Computed values

## gaseous Ag(NH3), name: amminesilver
B2GP-PLYP-D3(BJ)//ωB97X-D3(BJ) results
remark: not checked against measurements
vertical ionization energy: 6.03 eV
adiabatic ionization energy (AIE): 5.86 eV
electron affinity at the fixed neutral geometry: 0.52 eV
adiabatic electron affinity EA_ad (anion fragments into a weakly bound complex): 1.14 eV
anion VDE (anion is a weakly bound complex of fragments): 1.37 eV

## a free-standing (010) film of 6 cation layers cut from monoclinic (P21/c) Hf0.5Zr0.5O2, Hf and Zr in alternate planes, with 4 H2O taken up on each face per 27 Å² cell
r2SCAN+rVV10 results
remark: not checked against measurements; some molecules are loosely bound and turn easily; sensitive to the arrangement of H
mean bond distance from O to its 3 nearest-neighbor cations at the surface where the vacuum level is higher: 2.10 Å
⟨q_Bader⟩ of O bound to 3 cations at the higher-E_vac surface: -1.31 e
mean bond distance of OH attached to 1 cation on the side with the higher vacuum level: 2.10 Å
average net Bader charge of OH with 1 cation neighbor at the higher-vacuum-level surface: -0.68 e
⟨d(OH–cation)⟩ for OH shared by 2 cations (higher-vacuum-level surface): 2.15 Å
average Bader charge of OH bonded to 2 cations on the surface with the higher vacuum level: -0.68 e

## amorphous In-Zn mixed oxide with a molar In-to-Zn ratio of 1:3, O atom (of a hydroxyl; neighbours Zn at 1.98 Å (which has 3 O), In at 2.18 Å (5 O), Zn at 2.21 Å (5 O); H at 1.012 Å; 1.01 Å from the defect) at an O vacancy holding two H (charge +2; as one H on metal and a hydroxyl; the missing O was bonded to 1 In and 3 Zn; nearest metals Zn at 1.9 Å, Zn at 1.9 Å, In at 2.4 Å, Zn at 2.5 Å and Zn at 3.0 Å)
r²SCAN results
remark: not checked against measurements; a learned potential made the glass; without the cell's charged background, about 0.2 eV higher per unit of positive charge; with the core hole its sign may differ
initial-state O 1s binding energy relative to the average for oxygen in the defect-free film: 0.66 eV
O 1s binding energy shift in the initial-state approximation, relative to the same atom without the defect: 0.84 eV

## polar orthorhombic (Pca21) HfO2 with In on 6.25% of the cation sites and Nb on 6.25% of the cation sites, stress-free, one quasi-random Hf28In2Nb2O64 cell
HSE06 results
remark: not checked against measurements
calculated bandgap (counting any defect levels): 4.76 eV

## Gd-doped polar orthorhombic HfO2 (Pca2₁) with Gd on 6.25% of cation sites and charge-compensating vacancies on 1.56% of O sites, biaxially strained (+1%) (001) film, one Hf30Gd2O63 special quasi-random supercell, monodomain state, direction 1 the long axis and direction 3 the polar axis, with P measured from fluorite
r²SCAN results
remark: not checked against measurements
piezoelectric charge constant d33,f of a clamped film, perpendicular to the film plane: -4.39 pm/V

## In3Ni2 (P-3m1)
r2SCAN + spin-orbit coupling + Boltzmann transport results
remark: the same calculation in r2SCAN missed its lab check
electrical resistivity due to phonon scattering at 295 K, current along a: 6.48 uOhm cm
phonon-limited electrical resistivity along c at 295 K: 9.65 uOhm cm
directionally averaged electron-phonon resistivity at 295 K: 7.27 uOhm cm

## Ti(NMe2)4 adsorbed on fluorinated monoclinic ZrO2(-111), with 18.0 F per nm², molecular adsorbate, areal density 0.75 nm⁻²
r2SCAN+rVV10 results
remark: not checked against measurements; the surface is metastable, as it has a lower form; a bond of the surface opens
ΔE_ads (negative means binding): -1.25 eV

## single W vacancy in a freestanding 2H-WS2 monolayer
r2SCAN+rVV10 + spin-orbit coupling results
remark: such values missed their lab check
E(0/+) - E_VBM: -0.38 eV
E_CBM - E(0/+): 2.09 eV
(+1/0) transition level referenced to vacuum: -6.10 eV
E(-/0) - E_VBM: 0.89 eV
E_CBM - E(-/0): 0.82 eV
(0/-1) transition level referenced to vacuum: -4.84 eV